Computed values

crystal & functional & remark & result \\
\hline
glassy In$_{2}$O$_{3}$-GeO$_{2}$-SnO$_{2}$-ZnO (molar ratio 22.7:31.9:24.5:20.9) & DFT-r2SCAN & a learned potential made the glass & static dielectric constant 13.0 \\
amorphous As33Sb21In16Se30 & r2SCAN+rVV10 & a learned potential made the glass & density 5.509 g/cm³; Young's modulus 33.4 GPa; mean coordination 3.24; mean bond length 2.671 Å; formation energy -0.147 eV/atom \\
glassy Se$_{60}$As$_{24}$Sb$_{16}$ & r2SCAN with HSE06's shift & a learned potential made the glass; this method failed a lab check: Tauc gap, between like materials & computed Tauc gap 1.44 eV \\
amorphous Sb17In13Se39Te31 & r2SCAN+rVV10 & a learned potential made the glass & density 5.467 g/cm³; Young's modulus 21.8 GPa; mean bond length 2.744 Å; formation energy -0.196 eV/atom \\
glassy Te$_{56}$As$_{31}$S$_{7}$Ge$_{6}$ & r2SCAN+rVV10 & a learned potential made the glass & density 5.165 g/cm³; Young's modulus 18.8 GPa; mean coordination 2.48; mean bond length 2.620 Å; formation energy 0.0798 eV/atom \\
a-Co$_{72}$Fe$_{18}$P$_{10}$ & DFT-r2SCAN & a learned potential made the glass & density 8.266 g/cm³; mean coordination 12.6; mean bond length 2.520 Å; formation energy -0.0145 eV/atom \\
glassy In$_{2}$O$_{3}$-Ga$_{2}$O$_{3}$-ZnO-SnO$_{2}$ (molar ratio 41.1:14:23.3:21.7) & DFT-r2SCAN & a learned potential made the glass & static dielectric constant 14.7 \\
amorphous Al35Si28Zr19Y18 oxynitride with 10% N & DFT-r2SCAN & a learned potential made the glass & static dielectric constant 12.4 \\